Calculated properties

NiCu5Zn6 [No. 71]; r²SCAN; unscreened Drude plasma frequency ħω_p 8.05 eV; smallest principal value of unscreened ħω_p 7.52 eV; lowest plasmon frequency 13.51 eV; localised surface plasmon Q factor (−ε1/ε2) for 633 nm light 1.9; solar absorptance αs (opaque) 21 %; daylight transmittance of a 10 nm film 46 %
La2Pd4As3P [No. 115]; r²SCAN; unscreened Drude plasma frequency ħω_p 3.83 eV; smallest principal value of unscreened ħω_p 2.71 eV; lowest plasmon frequency 14.66 eV; solar absorptance αs (opaque) 46 %; daylight transmittance of a 10 nm film 32 %; spectral width of the indefinite-permittivity range 0.00 eV
Y2Ni3Ga4Al [No. 115]; r²SCAN; unscreened Drude plasma frequency ħω_p 4.71 eV; smallest principal value of unscreened ħω_p 2.76 eV; lowest plasmon frequency 14.46 eV; localised surface plasmon Q factor (−ε1/ε2) for 633 nm light 0.44; solar absorptance αs (opaque) 39 %; daylight transmittance of a 10 nm film 35 %
SrIrPtGa2 [No. 129]; r²SCAN; unscreened Drude plasma frequency ħω_p 4.40 eV; smallest principal value of unscreened ħω_p 2.86 eV; lowest plasmon frequency 13.32 eV; localised surface plasmon Q factor (−ε1/ε2) for 633 nm light 0.23; solar absorptance αs (opaque) 39 %; daylight transmittance of a 10 nm film 22 %
CaY2Se3 [No. 71]; r²SCAN; unscreened Drude plasma frequency ħω_p 4.83 eV; smallest principal value of unscreened ħω_p 3.90 eV; lowest plasmon frequency 2.16 eV; above-plasmon transparency window width 0.27 eV; localised surface plasmon Q factor (−ε1/ε2) for 633 nm light 1.3; solar absorptance αs (opaque) 43 %
Mn2MoAl [Fm-3m]; r²SCAN; unscreened Drude plasma frequency ħω_p 3.29 eV; lowest plasmon frequency 17.85 eV; solar absorptance αs (opaque) 49 %; daylight transmittance of a 10 nm film 21 %; mean imaginary dielectric constant ε₂ due to interband transitions at wavelengths of 800 to 2500 nm 24
La2Mg6Ga3 [P-62m]; r²SCAN; unscreened Drude plasma frequency ħω_p 2.98 eV; smallest principal value of unscreened ħω_p 2.67 eV; lowest plasmon frequency 11.92 eV; localised surface plasmon Q factor (−ε1/ε2) for 633 nm light 0.24; solar absorptance αs (opaque) 40 %; daylight transmittance of a 10 nm film 23 %
TiRh2Cd [P4/mmm]; r²SCAN; unscreened Drude plasma frequency ħω_p 2.33 eV; smallest principal value of unscreened ħω_p 1.42 eV; lowest plasmon frequency 12.21 eV; solar absorptance αs (opaque) 44 %; daylight transmittance of a 10 nm film 23 %; spectral width of the indefinite-permittivity range 0.00 eV
Nb2WCo9 [No. 123]; r²SCAN; unscreened Drude plasma frequency ħω_p 3.65 eV; smallest principal value of unscreened ħω_p 3.37 eV; lowest plasmon frequency 10.23 eV; solar absorptance αs (opaque) 36 %; daylight transmittance of a 10 nm film 7 %; spectral width of the indefinite-permittivity range 0.00 eV
Ba2CaGa2 [R-3m]; r²SCAN; unscreened Drude plasma frequency ħω_p 2.26 eV; smallest principal value of unscreened ħω_p 1.93 eV; lowest plasmon frequency 9.66 eV; solar absorptance αs (opaque) 51 %; daylight transmittance of a 10 nm film 26 %; spectral width of the indefinite-permittivity range 0.00 eV
Y2MgRu5Si2 [P4/mbm]; r²SCAN; unscreened Drude plasma frequency ħω_p 3.30 eV; smallest principal value of unscreened ħω_p 2.55 eV; lowest plasmon frequency 18.33 eV; solar absorptance αs (opaque) 47 %; daylight transmittance of a 10 nm film 30 %; spectral width of the indefinite-permittivity range 0.00 eV
Ti2IrPdCu2In2 [No. 115]; r²SCAN; unscreened Drude plasma frequency ħω_p 3.01 eV; lowest plasmon frequency 13.53 eV; solar absorptance αs (opaque) 48 %; daylight transmittance of a 10 nm film 28 %; spectral width of the indefinite-permittivity range 0.00 eV; mean imaginary dielectric constant ε₂ due to interband transitions at wavelengths of 800 to 2500 nm 25